DFT results

According to PET-MAD-S 1.6 (machine-learned potential), ZrPt6Cu in P4/mmm has an atomic volume of 15.4 Å^3/atom.

At the MACE-MPA-0 (machine-learned potential) level, AlNi6Ti5 in Immm, #71 shows an atomic volume of 13.5 Å^3/atom.

At the DFT (LDA) level, Se8Ta3W in P-6m2, #187 shows an atomic volume of 20.5 Å^3/atom.

At the PET-MAD-S 1.6 (machine-learned potential) level, BaHfSe3 in Amm2 shows an atomic volume of 28.3 Å^3/atom.

At the DFT-HSE06 level, Al4AsBP4 in I-4, #82 shows an atomic volume of 18.8 Å^3/atom.

According to rev-vdW-DF2, MoOBr2 in C2/m (at 2 GPa) has an atomic volume of 20.4 Å^3/atom.

According to DFT-PBEsol, Ge2O12Y5 in C2/m, #12 (uniaxial [100] strain of -2.4%) has an atomic volume of 12.4 Å^3/atom.

According to MS1, B2 IrAl in Pm-3m (+1% uniaxial strain along [110]) has an atomic volume of 13.4 Å^3/atom.